the gas-phase reaction TiEt(NMe2)3 → TiEt(NMe2)2 + NMe2 was studied in PBE0-D3(BJ), where its d(Ti-N) to the leaving ligand in the reactant equals 1.891 angstrom, its summed Wiberg-Mayer bond order to the departing ligand equals 1.00, its relaxed stretching force constant of the bond being broken equals 311 N/m, its net charge on the dissociating ligand in the undissociated reactant from Bader analysis equals -0.51 e and its electronic dissociation energy to unrelaxed fragments equals 369 kJ mol⁻¹.

Within PBE0-D3(BJ), the gas-phase reaction TiCl3(NHMe) → TiCl3 + NHMe is found to have a d(Ti-N) to the leaving ligand in the reactant of 1.829 angstrom, a summed Wiberg-Mayer bond order to the departing ligand of 1.22, a relaxed stretching force constant of the bond being broken of 395 N/m, a net charge on the dissociating ligand in the undissociated reactant from Bader analysis of -0.35 e and an electronic dissociation energy to unrelaxed fragments of 342 kJ mol⁻¹.

Within PBE0-D3(BJ), the gas-phase reaction Ti(NH2)4 → Ti(NH2)3 + NH2 is found to have a d(Ti-N) to the leaving ligand in the reactant of 1.893 angstrom, a summed Wiberg-Mayer bond order to the departing ligand of 1.04, a relaxed stretching force constant of the bond being broken of 315 N/m, a net charge on the dissociating ligand in the undissociated reactant from Bader analysis of -0.55 e and an electronic dissociation energy to unrelaxed fragments of 396 kJ mol⁻¹.

Within PBE0-D3(BJ), the gas-phase reaction TiF4(py) → TiF4 + pyridine (py: pyridine) is found to have a d(Ti-N) to the leaving ligand in the reactant of 2.305 angstrom, a summed Wiberg-Mayer bond order to the departing ligand of 0.28, a relaxed stretching force constant of the bond being broken of 80 N/m, a net charge on the dissociating ligand in the undissociated reactant from Bader analysis of 0.11 e and an electronic dissociation energy to unrelaxed fragments of 124 kJ mol⁻¹.